Computed values

According to PBEsol, the SrPtZn (10-10) surface (P-62m) (t_film = 18.8 Å) has a density of states within about 0.2 eV of the Fermi energy of 0.287 states/eV per atom.

At the PBEsol level, a (10-10) film of Ni2Zn2Ge (about 14 Å thick (on the ordered crystal's own axes), with Pd for the outermost Ni) shows a density of states within about 0.2 eV of the Fermi energy of 0.432 states/eV per atom.

According to LDA, the TiNb4 (100) surface (C2/m) (t_film = 20.2 Å) has a density of states within about 0.2 eV of the Fermi energy of 1.456 states/eV per atom.

According to HSEsol, the Ti6C2O (001) surface (P42/mnm) (t_film = 9.2 Å) (remark: doubtful: the k-mesh, or the interpolation on it, may be too coarse) has a density of states within about 0.2 eV of the Fermi energy of 0.461 states/eV per atom.

According to optB88-vdW, a (001) film of Zr4NbC4 (about 9 Å thick (on the ordered crystal's own axes), with Ge for the outermost C) has a density of states within about 0.2 eV of the Fermi energy of 0.657 states/eV per atom.

At the PBEsol level, the MgAg2In (110) surface (Fm-3m) (t_film = 9.4 Å) shows a density of states within about 0.2 eV of the Fermi energy of 0.289 states/eV per atom.

According to r2SCAN+SOC, Ti3MoRu2 (P4/mmm) has a density of states within about 0.2 eV of the Fermi energy of 0.658 states/eV per atom.

According to GAM, Ba5Sr4 (I4/mmm) has a density of states within about 0.2 eV of the Fermi energy of 1.367 states/eV per atom.

According to r2SCAN, the Ir3Pt (100) surface (I4/mmm) (t_film = 3.8 Å) has a density of states within about 0.2 eV of the Fermi energy of 1.747 states/eV per atom.

At the HSE12s level, the (100) surface of RhPt8Pd2 (C2/m) (13.6 Å film) shows a density of states within about 0.2 eV of the Fermi energy of 1.033 states/eV per atom.

According to r2SCAN+rVV10, the CoRhAs2 (010) surface (P21/m) (t_film = 7.0 Å) (remark: doubtful) has a density of states within about 0.2 eV of the Fermi energy of 0.619 states/eV per atom.

At the PBEsol level, the Au3Ag2In (11-20) surface (P-6m2) (t_film = 5.9 Å) (remark: doubtful) shows a density of states within about 0.2 eV of the Fermi energy of 0.362 states/eV per atom.

At the r2SCAN+rVV10 level, the Co5Pd3 (11-20) surface (R3m) (t_film = 5.2 Å) shows a density of states within about 0.2 eV of the Fermi energy of 0.722 states/eV per atom, a spin polarisation of the electronic states near the Fermi level of -53.93 % and a maximum local spin moment of 2.247 Bohr magnetons.

At the HSE06 level, the (010) surface of Pd3CuGa2 (Ibam) (13.1 Å film) shows a density of states within about 0.2 eV of the Fermi energy of 0.235 states/eV per atom.

According to LDA, the RhCo (110) surface (I41/amd) (t_film = 9.0 Å) has a density of states within about 0.2 eV of the Fermi energy of 1.889 states/eV per atom, a spin polarisation of the electronic states near the Fermi level of -12.42 % and a maximum local spin moment of 1.833 Bohr magnetons.

According to HSE06, Au5Zn2Al2 (C2/m) has a density of states within about 0.2 eV of the Fermi energy of 0.216 states/eV per atom.

At the mBEEF level, the MgSc3Ir2 (110) surface (P4/mmm) (t_film = 8.8 Å) (remark: doubtful) shows a density of states within about 0.2 eV of the Fermi energy of 0.840 states/eV per atom.

According to LDA, the K2IrO4 (001) surface (C2/m) (t_film = 11.6 Å) has a density of states within about 0.2 eV of the Fermi energy of 0.679 states/eV per atom.

At the r2SCAN level, the NbCrTe5 (010) surface (P21/m) (t_film = 9.3 Å) shows a density of states within about 0.2 eV of the Fermi energy of 0.357 states/eV per atom, a spin polarisation of the electronic states near the Fermi level of 61.66 % and a maximum local spin moment of 3.421 Bohr magnetons.

At the HSE06 level, a slab model of the (10-11) surface of Nb6Ni7 (approximately 8 Å thick, with Ti on the outermost Nb sites) shows a density of states within about 0.2 eV of the Fermi energy of 0.816 states/eV per atom.

According to LDA, the Y5Au4Al (110) surface (P4/mmm) (t_film = 5.0 Å) (remark: doubtful) has a density of states within about 0.2 eV of the Fermi energy of 1.055 states/eV per atom.

According to HISS, the (001) surface of TiNi4P2 (P42/mnm) (5.3 Å film) has a density of states within about 0.2 eV of the Fermi energy of 0.521 states/eV per atom.

According to PBEsol, a slab model of the (010) surface of AgIn5 (approximately 13 Å thick, with Cd on the outermost In sites) (remark: doubtful) has a density of states within about 0.2 eV of the Fermi energy of 0.402 states/eV per atom.

At the r2SCAN+SOC level, the PdAg5 (010) surface (Cmmm) (t_film = 12.0 Å) shows a density of states within about 0.2 eV of the Fermi energy of 0.260 states/eV per atom.